[r²SCAN] Zr4Ru7As6 [Im-3m]: imaginary dielectric function ε2 (interband only) at 0.5 eV = 16, imaginary dielectric function ε2 (interband only) at 0.75 eV = 17, imaginary dielectric function ε2 (interband only) at 1 eV = 19, imaginary dielectric function ε2 (interband only) at 1.25 eV = 33, imaginary dielectric function ε2 (interband only) at 1.5 eV = 25, imaginary dielectric function ε2 (interband only) at 2 eV = 17
[r²SCAN] Ge₄Rh₄Sr₃ [I4̄3m]: imaginary dielectric function ε2 (interband only) at 3 eV = 8.2, imaginary dielectric function ε2 (interband only) at 5 eV = 6.0
[r²SCAN+rVV10] Ag₃SiTe₄ [I4̄2m]: imaginary dielectric function ε2 (interband only) at 0.5 eV = 20, imaginary dielectric function ε2 (interband only) at 0.75 eV = 10, imaginary dielectric function ε2 (interband only) at 1 eV = 4.6, imaginary dielectric function ε2 (interband only) at 1.25 eV = 3.0, imaginary dielectric function ε2 (interband only) at 1.5 eV = 1.2, imaginary dielectric function ε2 (interband only) at 2 eV = 4.2
[r²SCAN] AgInLa₂Ru [P2₁/m]: imaginary dielectric function ε2 (interband only) at 3 eV = 13, imaginary dielectric function ε2 (interband only) at 5 eV = 6.9
[r²SCAN] CGa₂LaRu₂ [P4/mmm]: imaginary dielectric function ε2 (interband only) at 3 eV = 9.8, imaginary dielectric function ε2 (interband only) at 5 eV = 8.7
[r²SCAN] Au₆Pd₅Zn [Cmmm]: imaginary dielectric function ε2 (interband only) at 3 eV = 11, imaginary dielectric function ε2 (interband only) at 5 eV = 5.0
[r²SCAN] BaO₆Sc₄ [Cmcm]: imaginary dielectric function ε2 (interband only) at 3 eV = 0.53, imaginary dielectric function ε2 (interband only) at 5 eV = 0.87
[r²SCAN] Al₂BaSi₂ [I4/mmm]: imaginary dielectric function ε2 (interband only) at 3 eV = 26, imaginary dielectric function ε2 (interband only) at 5 eV = 8.4
[r²SCAN] Ba2MgAu4Ga3 [P-4m2]: imaginary dielectric function ε2 (interband only) at 3 eV = 6.8, imaginary dielectric function ε2 (interband only) at 5 eV = 6.1
[r²SCAN] IrGa [P213]: imaginary dielectric function ε2 (interband only) at 0.5 eV = 34, imaginary dielectric function ε2 (interband only) at 0.75 eV = 27, imaginary dielectric function ε2 (interband only) at 1 eV = 16, imaginary dielectric function ε2 (interband only) at 1.25 eV = 16, imaginary dielectric function ε2 (interband only) at 1.5 eV = 24, imaginary dielectric function ε2 (interband only) at 2 eV = 20
[r²SCAN] BiMg₈Sn₂ [C2/m]: imaginary dielectric function ε2 (interband only) at 0.5 eV = 87, imaginary dielectric function ε2 (interband only) at 0.75 eV = 64, imaginary dielectric function ε2 (interband only) at 1 eV = 48, imaginary dielectric function ε2 (interband only) at 1.25 eV = 42, imaginary dielectric function ε2 (interband only) at 1.5 eV = 39, imaginary dielectric function ε2 (interband only) at 2 eV = 30
[r²SCAN] AgCa₆PtSr₂ [Fm3̄m]: imaginary dielectric function ε2 (interband only) at 0.5 eV = 32, imaginary dielectric function ε2 (interband only) at 0.75 eV = 25, imaginary dielectric function ε2 (interband only) at 1 eV = 25, imaginary dielectric function ε2 (interband only) at 1.25 eV = 24, imaginary dielectric function ε2 (interband only) at 1.5 eV = 14, imaginary dielectric function ε2 (interband only) at 2 eV = 7.4